amorphous SiO2 with 4.1 OH per 100 Å² of surface, reaction O-H* + Ru(EtCp)(dmpd) → O-Ru(EtCp)* + Hdmpd (Ru(EtCp)(dmpd) = (2,4-dimethylpentadienyl)(ethylcyclopentadienyl)ruthenium) at a full inhibitor layer of acetic acid (bound by AcOH + OH* → C2H3O2* + H2O; 3.4 per nm²), 1.45 nm² cell, gas at 10 Pa
functional: transition-state theory on rev-vdW-DF2//r2SCAN+rVV10
remark: not checked against measurements; from a constrained structure, not a true saddle; one patch of a glass that a learned potential made; the slab has a lower form; with estimated vibrations
log10 kr (reverse reaction, kr in s⁻¹) at 250 °C: 11.9
log10 of the reaction probability per impingement at T = 250 °C: -16.3

TiN(100) (clean surface), reaction Ru(EtCp)(dmpd) → Ru(EtCp)* + dmpd* (Ru(EtCp)(dmpd) = (2,4-dimethylpentadienyl)(ethylcyclopentadienyl)ruthenium) at a full inhibitor layer of bis(dimethylamino)dimethylsilane (bound by SiMe2(NMe2)2 → SiC4H12N* + C2H6N*; 1.1 per nm²), less one molecule per cell,, 1.78 nm² cell, gas at 10 Pa
functional: transition-state theory on optB88-vdW//r2SCAN+rVV10
remark: not checked against measurements; from a constrained structure, not a true saddle; with estimated vibrations
log10 kr (reverse reaction, kr in s⁻¹) at 250 °C: -11.8
log10 of the reaction probability per impingement at T = 250 °C: -16.9

bare W(110), reaction HfCl4 → HfCl3* + Cl* at a full inhibitor layer of 1-hexyne (bound by BuCCH → C6H9* + ½ H2; 5.4 per nm²), 1.48 nm² cell, gas at 10 Pa
functional: transition-state theory on optB88-vdW//r2SCAN+rVV10
remark: not checked against measurements; from a constrained structure, not a true saddle; other bonds change too; the inhibitors move aside, over an unknown barrier; the top may be a constrained point on the way into the layer; with estimated vibrations
log10 kr (reverse reaction, kr in s⁻¹) at 250 °C: 11.2

a-Si3N4 with 4.3 NH2/nm² and 4.3 NH/nm², reaction NH2* + OctPO3H2 → C8H18O3P* + NH3 (OctPO3H2 = octylphosphonic acid), 2.33 nm² cell, gas at 10 Pa
functional: transition-state theory on r2SCAN+rVV10
remark: this method missed its lab check on sticking probabilities; its edge-sharing tetrahedra may be unusually reactive; one patch of a glass that a learned potential made; other bonds change too; the slab has a lower form; with estimated vibrations
log10 kr (reverse reaction, kr in s⁻¹) at 250 °C: 3.6